First-principles data

Ca₂AlTaO₆ (space group No. 225), on the lattice of Sr2AlTaO6 | r2SCAN (remark: doubtful) | directionally averaged hole effective mass (harmonic mean) 1.175 m_0
C₁₂H₃₀I₄N₂ (space group No. 12), at 3 GPa | PBEsol (remark: doubtful: the cell isn't fully relaxed) | directionally averaged hole effective mass (harmonic mean) 3.229 m_0
C₃₈H₄₀Cl₆N₆O₂S₂ (space group No. 2), at 1 GPa | AM05 | directionally averaged hole effective mass (harmonic mean) 0.874 m_0
ordered CdHf₀.₅Zr₀.₅N₂ (space group No. 10) | rev-vdW-DF2 (remark: doubtful) | directionally averaged hole effective mass (harmonic mean) 0.609 m_0